B1WC predicts that the V_{Sb}^0 defect in trigonal Ag2BaSb2Sr in P-3m1, #164 (24-atom host supercell) (remark: doubtful) has a net spin magnetisation per cell of 0.500 μB and a highest spin moment of any atom of 0.029 μB.
GGA-PBEsol gives As substituting for S (site 3 of 4) in RbNbS3 in Cm (1 in 18) a net spin magnetisation per cell of 1 μB and a highest spin moment of any atom of 0.372 μB.
DFT-LDA gives the Mg_{In}^0 defect in cubic Cl3InMg in Pm-3m, #221 (40-atom host supercell) (remark: doubtful: the cell's symmetry or starting geometry may have kept it from a lower structure) a net spin magnetisation per cell of 1 μB and a highest spin moment of any atom of 0.888 μB.
HLE16 gives Mo substituting for Cu in chalcopyrite CuAlS2 in I-42d (1 in 8) a net spin magnetisation per cell of 4.999 μB and a highest spin moment of any atom of 3.883 μB.